formula  space group  system  functional  remark  result
Bi2 Ni3 Sn2  Cm  -2% biaxial strain in the (010) plane  PBEsol  doubtful: the k-mesh, or the interpolation on it, may be too coarse  density of states within about 0.2 eV of the Fermi level 0.426 states/eV per atom
Al2 As5 In2 Sb1  R3m  -  LDA  -  density of states within about 0.2 eV of the Fermi level 0.285 states/eV per atom
In1 Li2 Pb1  Fm3̄m  +2% biaxial strain in the (001) plane  PBE  doubtful: the k-mesh, or the interpolation on it, may be too coarse  density of states within about 0.2 eV of the Fermi level 0.375 states/eV per atom; mean Fermi velocity 10.64 10⁵ m/s
C3 N1 Nb4  Pm3̄m  -  LAK  doubtful  density of states within about 0.2 eV of the Fermi level 0.352 states/eV per atom
Al5 Co1 Cu1 Ir1 Pt2  Pm  on the lattice of CoIrNi2CuAl5  PBEsol  -  density of states within about 0.2 eV of the Fermi level 0.303 states/eV per atom
Si2 Ti1 Zr1  Pmm2  at 5 GPa  PBE  -  density of states within about 0.2 eV of the Fermi level 0.513 states/eV per atom; mean Fermi velocity 4.664 10⁵ m/s
Fe1 O6 Os1 Sr2  Fm3̄m  +3% biaxial strain in the (111) plane, other dimensions held  PBE  doubtful  density of states within about 0.2 eV of the Fermi level 0.546 states/eV per atom; spin polarisation near the Fermi level 39.92 %; mean in-plane stress, positive in tension 8.671 GPa
IrPtGe2  Pmn21  at 12 GPa  rev-vdW-DF2  -  density of states within about 0.2 eV of the Fermi level 0.142 states/eV per atom
TlIn2  P6/mmm  on the lattice of TlBi2  LDA  -  density of states within about 0.2 eV of the Fermi level 0.560 states/eV per atom; mean Fermi velocity 8.690 10⁵ m/s
C3 Nb1 Si1 V3  Immm  -  r²SCAN  -  density of states within about 0.2 eV of the Fermi level 0.671 states/eV per atom
B1 In1 Sb2  R3m  at 4.5 GPa  PBEsol  -  density of states within about 0.2 eV of the Fermi level 0.332 states/eV per atom; mean Fermi velocity 6.196 10⁵ m/s
Ag2 Bi1 Hg1  F4̄3m  -  revTPSS  -  density of states within about 0.2 eV of the Fermi level 0.581 states/eV per atom; mean Fermi velocity 7.773 10⁵ m/s
diamond cubic tin  -  -  PBE  -  density of states within about 0.2 eV of the Fermi level 0.061 states/eV per atom
CeRh2P2  P4/nmm  -  revPBE  -  density of states within about 0.2 eV of the Fermi level 0.969 states/eV per atom
In2 Sb2 Se1 Te5  Cm  on the lattice of Bi2Sb2SeTe5  LDA  -  density of states within about 0.2 eV of the Fermi level 0.260 states/eV per atom
GdZnTl  P63/mmc  -  PBEsol  doubtful  density of states within about 0.2 eV of the Fermi level 0.558 states/eV per atom; spin polarisation near the Fermi level -31.17 %